Computed values

- Hf7Pd8Sn4Sb4 (space group I-4m2): r2SCAN+rVV10 magnetic moment 0.00 μB/atom
- UTi$_7$N$_8$ (space group Fm$\bar{3}$m): r2SCAN meta-GGA magnetic moment 0.09 μB/atom
- TiAl2Si (space group I-4m2): r2SCAN meta-GGA magnetic moment 0.00 μB/atom
- Ti$_{10}$Cd$_2$PbB$_{16}$ (space group Immm): r2SCAN meta-GGA magnetic moment 0.00 μB/atom
- Y3ZrO6 (space group R-3): r2SCAN meta-GGA magnetic moment 0.00 μB/atom
- Cd27Be6Ga2S35 (space group P1): r2SCANh magnetic moment 0.00 μB/atom
- Ca$_4$Ga$_2$As$_2$S$_3$ (space group R$\bar{3}$m): r2SCAN meta-GGA magnetic moment 0.00 μB/atom
- Ag3AsSe4 (space group Pmn21): r2SCAN meta-GGA magnetic moment 0.00 μB/atom
- PtCuAu$_6$ (space group Fm$\bar{3}$m): r2SCAN meta-GGA magnetic moment 0.00 μB/atom
- ordered InGa$_{0.5}$Al$_{0.5}$O$_3$ (space group Cm): r2SCAN meta-GGA magnetic moment 0.00 μB/atom
- BeGa2GeAs4 (space group I-42m): r2SCAN+rVV10 magnetic moment 0.00 μB/atom
- RaB6 (space group Pm-3m): r2SCAN+rVV10 magnetic moment 0.00 μB/atom
- Sc$_2$ReSi$_2$ (space group Immm): r2SCAN meta-GGA magnetic moment 0.00 μB/atom
- Ba$_2$Sr$_2$In$_2$N (space group I4$_1$/amd): r2SCAN+rVV10 (remark: the magnetic order is undecided) magnetic moment 0.09 μB/atom
- ZnSe (space group P3): r2SCAN+rVV10 magnetic moment 0.00 μB/atom
- Ga$_2$W$_6$N$_9$ (space group P$\bar{6}$2m): r2SCAN meta-GGA magnetic moment 0.00 μB/atom
- KNaNiP$_2$ (space group Fmmm): r2SCAN meta-GGA magnetic moment 0.00 μB/atom
- 3C-GeC: r2SCAN meta-GGA magnetic moment 0.00 μB/atom
- KSr$_2$VO$_5$ (space group I4/mcm): r2SCAN meta-GGA magnetic moment 0.00 μB/atom
- CsGa$_3$Th$_3$Te$_3$ (space group C2/m): r2SCAN+rVV10 magnetic moment 0.00 μB/atom
- SrCu$_6$HgIn$_6$O$_{14}$ (space group R$\bar{3}$): HSE06 hybrid DFT magnetic moment 0.00 μB/atom
- SnS$_2$ (space group P$\bar{3}$c1): r2SCAN+rVV10 magnetic moment 0.00 μB/atom
- moganite (SiO$_2$): DFT (PBEsol) magnetic moment 0.00 μB/atom
- Al2V4O9 (space group P-3c1): HSE06 hybrid DFT (remark: the magnetic order is undecided) magnetic moment 0.00 μB/atom